DFT results

Within r²SCAN, triclinic LaLu(BO3)2 (P-1) is found to have a density of 6.00 g/cm³, an energy above competing phases of 33 meV/atom and a cohesive energy of 7.07 eV/atom. Within HSE, CsCl-type rubidium iodide is found to have a theoretical least direct gap of 4.83 eV. Measurements on RbI (rocksalt, Fm-3m) find a band gap of 6.1 eV. NaZnSbSe4 (I-4) was studied in r2SCAN+rVV10, where its bulk modulus equals 23 GPa. Within r²SCAN, an isolated As solute atom in cubic NiGe2 (nickel digermanide) (Fm-3m) is found to have a heat of solution of As on Ge's site of 0.16 eV, a heat of solution of As on Ge's site at saturation of 0.31 eV and a change of volume by one atom of As on Ge's site of 2.0 Å³. Within r²SCAN, Ge5TeS9 (P-4) is found to have a formation energy of -0.35 eV per atom. Within r²SCAN, tetragonal MgNi2Si2 (I4/mmm) is found to have a formation energy of -0.40 eV per atom. a monoclinic OsSi2P4(1 0 1) slab (P21) was studied in r²SCAN (remark: may be polar), where its surface energy equals 1.27 J/m². Within r²SCAN, the (101) surface of AuAl (Pnma) is found to have a surface energy of 1.17 J/m².